First-principles data

Na2NbF6 (P42/mnm), Sb substituting for Nb, 1 in 4 by OFR2 (remark: doubtful: it includes the strain energy of another functional's geometry) → substitution energy 2.23 eV
Pt2AgSe4 (P2/m) by hybrid DFT (HSE06) → calculated widest gap near the Fermi level 0.796 eV, calculated gap between filled and empty levels 0.796 eV
ordered Mg0.125Cd0.875Te (I-42m, #121), Al substitutional on Cd (site 3 of 3), on 1 of 14 sublattice sites by r2SCAN+rVV10 → calculated widest gap near the Fermi level 1.258 eV, calculated gap between filled and empty levels 0.000 eV
ordered Ba0.5Sr0.5PtSn3 (Amm2, #38) by DFT (PBEsol) → formation energy -0.69 eV/atom
Ca2Ir3PdGe4 (P-4m2, #115), neutral Ge self-interstitial, 30-atom host supercell by DFT (r2SCAN) → largest shift of a host atom 0.552 Å
Co2NiCu (P3m1, #156) by DFT (r2SCAN) → formation energy 0.04 eV/atom
Hf4Co7Ge3Si3 (R3m, #160), neutral Co-on-Ge antisite defect, supercell size: 34 atoms, reference: pure elements by DFT (r2SCAN) (remark: doubtful: the cells may be in different spin or electronic states, so their differences needn't come from the stated change) → formation energy 1.04 eV
SrCuCo2F8 (Cmmm), (100) surface, 10.2 Å film by r2SCAN+rVV10 → surface energy 0.72 J/m2
PdCu5Zn6(010) surface (Cmmm, #65), d_slab = 11.4 Å by HISS → work function 4.43 eV
HfWSi (Pnma, #62), Co substitutional on Si, on 1 of 8 sublattice sites by SOGGA → density of states within about 0.4 eV of the Fermi level 0.481 states/eV per atom
Sr4Pd4Au4As4Bi3Sb (I4mm, #107) by SevenNet-0 (machine-learned potential) → highest zone-centre vibration of the computed cell 183.7 cm⁻¹, energy of mixing from SrPdAuAsSb and SrPdAuAsBi in the P4/nmm structure -8.214 meV/atom
ordered Si0.5Ge0.5C (Cm, #8) by DFT (r2SCAN) → density 4.664 g/cm³, mean distance to the nearest neighbour 1.908 Å, lattice constant a 31.44 Å, lattice constant b 3.154 Å, lattice constant c 5.458 Å, β of the conventional cell 99.98 °
GdBiO4 (C2/c, #15), Sb substitutional on Bi, on 1 of 4 sublattice sites by hybrid DFT (HSE06) → calculated gap between filled and empty levels 2.566 eV, net spin moment of the cell 28 μB, largest spin moment on one atom 6.943 μB
Ru5Ni3(11-20) surface (P-6m2, #187), d_slab = 6.6 Å by r2SCAN+rVV10 (remark: doubtful: it includes the strain energy of another functional's geometry) → surface energy 3.41 J/m2
Hf3Ta4NbC8 (P2/m, #10), Si substitutional on C (next to 3 Hf, 1 Nb and 2 Ta), on 1 of 16 sublattice sites by hybrid DFT (HSE06) (remark: doubtful: it includes the strain energy of another functional's geometry) → substitution energy 4.01 eV
AgCuCdSnSe4 (I-4, #82) by r2SCAN+rVV10 → calculated gap between filled and empty levels 0.000 eV
Ge2SSe3 (P-1) by DFT (LDA) (remark: doubtful: it includes the strain energy of another functional's geometry) → formation energy -0.22 eV/atom
Sc3O (R-3c), Lu substituting for Sc, 1 in 24 by DFT (r2SCAN) → density of states within about 0.4 eV of the Fermi level 1.015 states/eV per atom
RuSn8 (P-62m, #189) by MACE-MPA-0 (machine-learned potential) → bulk modulus 57 GPa
Yb5Cu2Cd (Fmmm, #69), Hf substitutional on Yb (3-fold site), on 1 of 20 sublattice sites by hybrid DFT (HSE06) → density of states within about 0.4 eV of the Fermi level 0.556 states/eV per atom
NaLiZnSe2 (C2/m, #12) by SevenNet-0 (machine-learned potential) → bulk modulus 22 GPa
ordered Cd0.4Zn0.6S(010) surface (Cm, #8), d_slab = 7.8 Å by hybrid DFT (HSE06) → calculated smallest direct gap 3.123 eV
Zr2N2O (C2/m, #12), neutral vacant Zr site (6-fold site), supercell size: 30 atoms, reference: pure elements by DFT (r2SCAN) → formation energy 12.63 eV
Y3CuAg2 (P4/mmm, #123) by r2SCAN+D3(BJ) → volume 22.3 Å³/atom